Computed values

Q: What does DFT-r2SCAN give for a Si atom occupying a Ge lattice site adjacent to an O vacancy in rutile GeO₂ (charge +2, C2v symmetry, local vibrational mode: the only one, mainly a stretch of O-Si) (remark: its lab check passed, but had no case like this)?
A: The harmonic wavenumber is 955 cm-1, the harmonic wavenumber (³⁰Si in place of ²⁸Si at the defect's Si) is 950 cm-1 and the harmonic wavenumber (¹⁸O in place of ¹⁶O at an O 1.66 Å from the defect's Si) is 920 cm-1.

Q: What does RPBE at r²SCAN's lattice give for a H interstitial defect adjacent to a H interstitial defect in cubic CaF₂ (charge 0, D3d symmetry, local vibrational mode: the 3rd highest of 3, mainly a rattling of the whole H2 molecule)?
A: The harmonic wavenumber is 606 cm-1.

Q: What does DFT-HSE06 give for a substitutional As impurity adjacent to a substitutional Si impurity in Ge (at the measured lattice, charge +1, C3v symmetry, local vibrational mode: the highest of 2, 2-fold degenerate)?
A: The harmonic wavenumber (64-site cell, one k-point) is 396 cm-1.

Q: What does r²SCAN+rVV10 give for the band of the symmetric C-H stretch of CH2 bonded to two C (2 modes per cell) at the reacting site after the step O-H* + SiMe3(NC4H8) → O-SiMe2(NC4H8)* + CH4 on α-cristobalite SiO₂(101) slab bearing 4.9 single silanols (≡Si-OH) per square nanometer of surface (1.6 nm² surface cell) (remark: such values missed their lab check in r2SCAN+rVV10; the product may have lower forms)?
A: The harmonic wavenumber (intensity-weighted mean) is 3055 cm-1, the anharmonic wavenumber (Morse estimate) is 2925 cm-1 and the harmonic wavenumber with D in place of H is 2225 cm-1.

Q: What does DFT-PBEsol give for the band of the Si-H stretch of SiH bonded to three Si (the lower in wavenumber of 2 such; one mode per cell) at the reacting site after the step Si-H* + Hf(NEt2)4 → Si-Hf(NEt2)3* + HNEt2 on Si(100)-(2×1), with one H on each dimer atom (1.2 nm² cell) (remark: the product may have lower forms)?
A: The harmonic wavenumber is 2067 cm-1.

Task: estimate the RPBE at r²SCAN's lattice result for interstitial C in C (Fd-3m) (charge +1, D2 but nearly D2d symmetry, local vibrational mode: the highest of 2, mainly a stretch of C-C).
Answer: harmonic wavenumber 1869 cm-1

Q: What does r²SCAN+rVV10 give for the band of the bend of OH bonded to two Hf (the 2nd highest in wavenumber of 6 such; 2 modes per cell) on amorphous HfO2 with 6.7 OH per nm² (1.2 nm² cell) (remark: such values missed their lab check in r2SCAN+rVV10; one small patch, and a learned potential made the glass)?
A: The harmonic wavenumber (intensity-weighted mean) is 935 cm-1 and the harmonic wavenumber with D in place of H is 690 cm-1.

Q: What does DFT-HSE06 give for Nb on W's site next to interstitial H in 2H-WSe2 (P63/mmc) (2H polytype, at the measured lattice, charge 0, C2v symmetry, local vibrational mode: the 3rd highest of 4)?
A: The harmonic wavenumber is 781 cm-1.

Q: What does rev-vdW-DF2 give for the band of the antisymmetric C-H stretch of CH3 bonded to N (mixed with the C-H stretch of CH3 bonded to Si; the lower in wavenumber of 2 such; 2 modes per cell) at the reacting site after the step SiMe3(NMe2) → SiMe3* + NMe2* on bare β-Ga2O3(010) (1.4 nm² cell) (remark: such values missed their lab check in r2SCAN+rVV10; the product may have lower forms)?
A: The harmonic wavenumber (intensity-weighted mean) is 2987 cm-1.

Q: What does r²SCAN+rVV10 give for the band of the O-H stretch of OH bonded to Ga and Mo (one mode per cell) at the reacting site before the step O-H* + O-MoO2Cl* → (O)2MoO2* + HCl (earlier: MoO2Cl2 binds at O-H and loses Cl as HCl) on OH-terminated amorphous InGaZnO₄ (6.9 OH nm⁻²) (1.2 nm² surface cell) (remark: such values missed their lab check in r2SCAN+rVV10; one small patch, and a learned potential made the glass)?
A: The harmonic wavenumber is 3806 cm-1, the anharmonic wavenumber (Morse estimate) is 3620 cm-1 and the harmonic wavenumber with D in place of H is 2771 cm-1.

Q: What does rev-vdW-DF2 give for the band of the Si-N stretch of NH2 bonded to Ru and Si (mixed with the motion of the slab's own bonds; one mode per cell) at the reacting site after the step Ru(dmbd)(CO)3 → Ru(dmbd)(CO)2* + CO (dmbd = 2,3-dimethylbutadiene) on β-Si₃N₄(0001) with NH₂ and NH coverages of 6.0 and 6.0 nm⁻² (1.5 nm² surface cell) (remark: such values missed their lab check in r2SCAN+rVV10; the product may have lower forms)?
A: The harmonic wavenumber is 733 cm-1.

Task: estimate the DFT-r2SCAN result for a Mg atom occupying a Si lattice site adjacent to a C self-interstitial in 4H-SiC (4H polytype, charge +1, Cs symmetry, local vibrational mode: the 4th highest of 8, in a phonon gap) (remark: its lab check passed, but had no case like this).
Answer: harmonic wavenumber 721 cm-1, harmonic wavenumber (¹³C in place of ¹²C at the defect's C) 720 cm-1, harmonic wavenumber (²⁶Mg in place of ²⁴Mg at the defect's Mg) 719 cm-1 and harmonic wavenumber (¹³C in place of ¹²C at a C 1.89 Å from the defect's Mg) 708 cm-1